Computed values

| formula | case | functional | remark | result |
|---|---|---|---|---|
| SiH₂I₂ on clean β-Ga₂O₃(010) | molecular adsorption, coverage 0.73 nm⁻² | r2SCAN+rVV10 | partly dissociated, with a bond stretched by over 18%; the surface is metastable, as it has a lower form; at best metastable, as a reacted form is lower in r2SCAN+rVV10 | E_def(surface) 1.84 eV; deformation energy of the adsorbate 3.11 eV; adsorbate-surface interaction energy E_int at the adsorbed geometry -6.93 eV; non-local dispersion part of the adsorption energy -0.51 eV; ΔZPVE upon adsorption 0.05 eV; ω_max of the adsorbate (harmonic) 2341 cm-1 |
| dissociative electron capture by gaseous SnF₂Cl₂ to give SnFCl₂ + F⁻ | - | r2SCAN-D4//ωB97X-D3(BJ) | not checked against measurements | thermodynamic energy threshold E_thr at 0 K 1.23 eV |